Simulation summary

W self-diffusion along the coincidence interface of W(110) with Al-terminated α-Al2O3(0001), matched at 11:4 surface cells, rotated by 7.1°, Al2O3 strained by 3% and -3.4% / r2SCAN (remark: this method missed its lab check; an idealized interface; the cell's two interfaces act on each other across the thin layer) / vacancy migration barrier along [1̄11] (W vacancy) 2.76 eV / vacancy migration barrier along [11̄2] (W vacancy) 2.76 eV